DFT results

B1 lead monosulfide, (210) facet, PbS termination above PbS; r2SCAN+rVV10; surface energy 0.5 J/m²